First-principles data

compound & symmetry & system & theory & remark & surface energy [J/m²] \\
\hline
orthorhombic In$_2$ZnAg$_2$S$_5$(011) slab & C222$_1$ & - & r2SCAN+rVV10 & - & 0.57 \\
Na3Mg2SbS6 & C2/m & (010) surface & r²SCAN & - & 0.51 \\
cubic Al$_2$CuO$_4$(311) slab & Fd$\bar{3}$m & - & r²SCAN & may be polar & 1.61 \\
cubic IrCa$_2$(111) slab & Fm$\bar{3}$m & - & r²SCAN & - & 0.66 \\
trigonal CrTbTeO$_6$(0001) slab & P$\bar{3}$1c & - & r2SCAN+U & - & 1.52 \\
monoclinic Mg$_{15}$PbTe$_8$S$_8$(011) slab & C2 & - & r²SCAN & - & 0.44 \\
orthorhombic Al$_5$Cu$_6$(100) slab & Cmmm & - & r²SCAN & - & 1.16 \\
tetragonal AlInHgS$_4$(110) slab & I$\bar{4}$ & - & r2SCAN+rVV10 & perhaps lowered by a distortion & 0.68 \\
trigonal AlW$_2$(10$\bar{1}$0) slab & P$\bar{3}$m1 & - & r²SCAN & - & 2.74 \\
trigonal ordered Li$_2$Mg$_{0.5}$Hg$_{0.5}$(20$\bar{2}$1) slab & P$\bar{3}$m1 & - & r²SCAN & - & 0.62 \\
Hf3Nb2Ga3 & P63/mcm & (0001) surface & r²SCAN & - & 2.28 \\
Mn5Co6Ge & Immm & (123) surface & r²SCAN & - & 2.32 \\
tetragonal Ir$_4$Co$_5$(301) slab & I4/mmm & - & r²SCAN & - & 2.10 \\
tetragonal Hf$_3$P(100) slab & P4$_2$/n & - & r²SCAN & - & 2.14 \\
orthorhombic CdPd$_3$La$_2$(010) slab & Pmc2$_1$ & - & r²SCAN & - & 1.00 \\
monoclinic AgCa$_2$SbO$_6$(12$\bar{1}$) slab & P2$_1$/m & - & r2SCAN+rVV10 & - & 1.40 \\
orthorhombic Pd$_4$La$_3$P$_4$(107) slab & Immm & - & r²SCAN & - & 1.01 \\
ZrSi2-type HfGe$_2$(021) slab & - & - & r²SCAN & - & 1.05 \\
tetragonal La$_2$PbSe$_4$(100) slab & I$\bar{4}$2d & - & r2SCAN+rVV10 & may be polar & 0.80 \\
Zn5SeS4 & I-4 & (312) surface & r²SCAN & - & 0.52 \\
tetragonal TiNi$_2$O$_4$(112) slab & P4$_1$22 & - & r²SCAN & - & 1.42 \\
monoclinic TiGeSi(130) slab & C2/c & - & r²SCAN & - & 1.52 \\
(10-12)-oriented TlSc$_{3}$N$_{2}$ surface & #194 & - & r2SCAN+rVV10 & - & 1.68 \\
LiSc(CN2)2 & Pbcn & (011) surface & r2SCAN+rVV10 & - & 0.84 \\
SrLaNiTaO6 & Cm & (71-2) slab & r2SCAN+U & - & 1.29 \\
Mg17Zn9NiO27 & R3m & (11-20) surface & r²SCAN & - & 2.17 \\
ScSbS3 & R-3m & (0001) surface & r2SCAN+D4 & - & 0.11 \\
triclinic MgPt$_7$S$_8$O$_{32}$(110) slab & P$\bar{1}$ & - & r²SCAN & may be polar & 0.62 \\
triclinic Nb$_8$CuLi$_3$O$_{22}$(01$\bar{1}$) slab & P1 & - & r²SCAN & - & 0.77 \\
monoclinic ordered IrAs$_{2.875}$P$_{0.125}$(010) slab & Pm & - & r²SCAN & may be polar & 1.24 \\
thulium copper silicide (TmCu2Si2) & I4/mmm & (103) surface & r²SCAN & - & 1.46 \\
Y2Rh2In & P4/mbm & (100) surface & r²SCAN & - & 1.26 \\